DFT results

When a 2D sheet of ZnAs$_2$F$_{12}$ in #2 (N = 2 layers) is calculated with rVV10, the ionization potential is 10.7 eV.

We ran DFT-r2SCAN on a HgIn$_4$As$_4$Se(11-20) slab in #160 (4.3 Å slab) and found that its mean distance to the nearest neighbour is 2.568 Å, its distance between the film's outermost nuclei is 3.011 Å and its shortest distance between two atoms is 2.500 Å.

When La$_4$Ge$_3$ in #220 is calculated with HISS+SOC (remark: doubtful), the density of states within about 0.4 eV of the Fermi level is 0.247 states/eV per atom.

We ran rVV10 on a 2D sheet of AuSb$_2$S$_2$ in #11 (1 monolayer) and found that its work function is 5.5 eV.

When the (11-20) surface of Y4PdCu2Zn in R-3m (7.3 Å film) is calculated with DFT-r2SCAN, the density of states within about 0.2 eV of the Fermi level is 0.835 states/eV per atom.

We ran DFT (LDA) on Hf substituting for V in Ta2VSi2 in P4/mbm (1 in 6) and found that its density of states within about 0.4 eV of the Fermi level is 0.635 states/eV per atom.

We ran DFT-r2SCAN on uranium oxysulfide in #129 and found that its net moment is 0.7 μB per atom.

We ran DFT-r2SCAN on $\mathrm{Zn_{In}}$ in HfPdAgIn in #216 (site fraction 1/8) and found that its density of states within about 0.4 eV of the Fermi level is 0.403 states/eV per atom.

We ran PBEsol+DMFT on V substituting for Cr (site 1 of 2) in Cr3Se4 in P-1 (1 in 12) and found that its largest lasting moment of a d shell in the paramagnet is 3.850 μB and its largest instantaneous moment of a d shell is 4.000 μB.

We ran DFT-HSE06 on niobium pentoxide in #12 and found that its bulk modulus is 67 GPa.

We ran DFT-HSE06 on the (001) surface of PtNi2 in I41/amd (5.5 Å film) and found that its work function is 4.8 eV.

We ran DFT-r2SCAN on Ca$_2$NiCuSn$_4$ in #38 and found that its volume is 23 Å³ per atom.

When Hf$_2$Ta$_3$ in #12 is calculated with DFT-HSE06 (remark: doubtful: it includes the strain energy of another functional's geometry), the energy of formation is 0.1 eV per atom.

When $\mathrm{Pd_{Cu}}$ (next to 8 Cu and 4 Pt) in Pt$_2$AuCu$_5$ in #139 (site fraction 1/20) is calculated with DFT (LDA) (remark: doubtful: it includes the strain energy of another functional's geometry), the substitution energy is -0.1 eV.

We ran DFT-HSE06 on $\mathrm{S_{N}}$ (next to 2 Sc and 4 Y) in Y$_3$Sc$_2$InN$_6$ in #10 (site fraction 1/12) and found that its computed widest gap near the Fermi level is 1.131 eV and its computed gap between filled and empty levels is 0.000 eV.

We ran HISS on HfPtSi in Pnma and found that its computed gap between filled and empty levels is 0.000 eV.

We ran DFT-r2SCAN on the point defect I_S (site 2 of 3) in orthorhombic K3HWOS4 in Pmn21 (substituted fraction x = 1/16) and found that its substitution energy is 0.6 eV.

We ran DFT-PBEsol on Pd$_2$NiSn$_4$ in #166 and found that its density of states within about 0.2 eV of the Fermi level is 0.371 states/eV per atom.

When ScCoNiGe2 in I-4m2 is calculated with DFT-HSE06 (remark: doubtful: it includes the strain energy of another functional's geometry), the energy of formation is -0.6 eV per atom.

When Rb$_2$LiAlF$_6$ in #164 is calculated with r2SCAN+SOC (remark: doubtful), the hole mass (harmonic mean over directions) is 7.515 m_e.

When $\mathrm{Vac_{Al}}^{×}$ (site 2 of 2) in Ba$_2$RuAlO$_6$ in #166 (40-site supercell) is calculated with MS0 (remark: not the ground state), the net spin moment of the cell is 9 μB and the largest spin moment on one atom is 1.867 μB.

When an AuAl(010) slab in #62 (8.8 Å slab) is calculated with DFT-HSE06 (remark: doubtful), the density of states within about 0.2 eV of the Fermi level is 0.224 states/eV per atom.

When a HfTi$_4$C$_5$(110) slab in #87 (9.8 Å slab) is calculated with r2SCAN+D3(BJ)+SOC, the work function is 4.3 eV.

When $\mathrm{Ga_{Ta}}^{×}$ in TaMnGa$_2$ in #123 (32-site supercell) is calculated with DFT-r2SCAN (remark: doubtful), the net spin moment of the cell is 26.07 μB.

When KNaSmNbO$_5$ in #129 is calculated with DFT-r2SCAN, the computed band gap is 0.0 eV.

When $\mathrm{Ti_{Zn}}^{×}$ (next to 1 Ti, 6 Zn and 7 Zr) in Zr$_5$TiZn$_6$ in #65 (36-site supercell) is calculated with DFT-HSE06, the density of states within about 0.4 eV of the Fermi level is 0.507 states/eV per atom.

When the (010) surface of MgNi2As in Cmcm (14.4 Å film) is calculated with DFT-r2SCAN, the work function is 3.7 eV.

When a LaNiAu$_2$(001) slab in #63 (7.5 Å slab) is calculated with DFT-r2SCAN, the mean distance to the nearest neighbour is 2.624 Å, the distance between the film's outermost nuclei is 6.395 Å and the shortest distance between two atoms is 2.568 Å.

When a La$_3$ScO$_6$(010) slab in #38 (9.3 Å slab) is calculated with DFT-HSE06, the ionization potential is 5.4 eV.

When $\mathrm{Hg_{Au}}$ in FrAuSe in #63 (Hg doping level: 25%) is calculated with DFT-HSE06, the computed gap between filled and empty levels is 0.000 eV.

We ran DFT-PBEsol on Ag4CuAl3 in P2/m and found that its lowest optical phonon at the zone centre (negative if imaginary) is 58.70 cm⁻¹.

We ran DFT-PBEsol on LaIr$_2$Ge in #141 and found that its bulk modulus is 164 GPa.